Computed values

1. Mg3V2O8 (magnesium orthovanadate) (R-3m, No. 166): DFT (r2SCAN) root-mean-square displacement of Mg along one axis at 298 K 0.078 Å, root-mean-square displacement of V along one axis at 298 K 0.061 Å, root-mean-square displacement of O along one axis at 298 K 0.077 Å